{"compound": "(100) face of Si0.5Ge0.5 with a dimer reconstruction of 2×1 periodicity and one chemisorbed hydrogen per dimer atom", "system": "recoil ejection of GeH from the surface, kick along the outward normal to the group GeH as a whole, which has 1 Ge-Ge and 2 Ge-Si bonds to the surface and whose Ge lies 1.46 Å below the highest atom, 1.22 nm² cell at 0 K", "method": "r2SCAN molecular dynamics", "remark": "not checked against measurements", "estimated asymptotic outward kinetic energy of GeH for an initial recoil energy of 9.53 eV [eV]": 0.51}